RPBE at r2SCAN's lattice gives the Zn-N pair (Zn_In–N_O) in bixbyite In2O3 in Ia-3, #206 (charge -1, C1 symmetry, local vibrational mode: the only one, mainly a stretch of In-N) (remark: its lab check passed, but had no case like this) a ν_harm of 671 cm^-1.